First-principles data

LAK on r2SCAN geometries predicts that an O atom (bonded to 1 In and 3 Zn at 1.99 to 2.20 Å) in amorphous InGaZnO_x (In/Ga/Zn molar ratio 2/1/2) (pristine structure from quench run 1) (remark: such values missed their lab check; a learned potential made the glass) has an electric quadrupole coupling constant C_Q of the O-17 nucleus of -1.38 MHz.